* GaNi4Ca4 [C2/m]: MACE-MPA-0 (machine-learned potential) (remark: without LO-TO splitting) top optical phonon 203 cm⁻¹